compound; space group; case; functional; remark; result
an intermediate of the gas-phase ligand exchange MoH(O)2Cl + BH3 → MoH2(O)2 + BH2Cl; -; singlet, whose only reacting bonds are the old Mo-Cl and the new Mo-H, off the path; ωB97X-D3(BJ); -; "B-Cl internuclear distance for the bond formed in going from reactants to products 4.65 Å; Mayer bond order of the B–Cl bond formed in the reaction 0.00"
monolayer graphene in vacuum; -; recoil ejection of C from the surface, kick 25° from the outward normal at a random open azimuth to the C atom, which has 3 C-C bonds to the surface and is outermost, 3.91 nm² cell at 0 K; RPBE on r2SCAN geometries; "the same calculation in r2SCAN missed its lab check on differences between elements' cohesive energies; may be of another electronic state than r2SCAN's"; energy cost of removing a neutral carbon atom with all atomic positions fixed 14.99 eV
HfZrO4; Pc; F on O's site next to Ti on Hf's site, polar orthorhombic phase, Hf and Zr in alternate (001) planes, charge -1, spin 1, on the O site with 2 Hf and 1 Zr at a mean 2.11 Å, about C1 symmetry, nucleus: O with 2 Zr at 2.09 to 2.21 Å, 1 Hf at 2.13 Å and 1 Ti at 2.22 Å, 2.22 Å from the atom with the most spin; HSE06; -; "¹⁷O principal hyperfine coupling constant (smallest in magnitude) -0.68 MHz; ¹⁷O A-tensor eigenvalue of intermediate magnitude 1.17 MHz; principal component of A(¹⁷O) with the largest absolute value 2.92 MHz; core-polarization contribution to the ¹⁷O isotropic hyperfine coupling constant 0.59 MHz"
HCl(ad) → Cl(ad) + H(ad) on the Si-terminated Mo₃Si(110) slab pre-dosed with 8.9 C per nm²; -; 1.35 nm² cell; rev-vdW-DF2; "this method missed its lab check on clean surfaces' barriers; the surface itself rearranges; may include a further rebuilding of the surface"; "activation barrier relative to the adsorbed reactant 0.21 eV; reverse activation barrier from the separately adsorbed products 1.91 eV"